DFT results

hydroxylated hexagonal La2O3(0001), with 10.0 OH per nm², C atom (in C6H16N2Zr; bonded to 2 H, N and C; one of 2 alike) of the adsorbed product of the step O-H* + O-Zr(NEtMe)3* → (O)2Zr(NEtMe)2* + HNEtMe (earlier: Zr(NEtMe)4 binds at O-H and loses NEtMe as HNEtMe), coverage 0.83 per nm²; PBEsol ΔSCF on r²SCAN+rVV10 geometries (remark: not checked against measurements; one of several forms of this termination; the surface is metastable, as it has a lower form; the product may have lower forms; a little less sure, as it converged slowly); ΔE_B(C 1s) relative to gas-phase tetrakis(ethylmethylamino)zirconium (C bonded to 2 H, N and C) -1.69 eV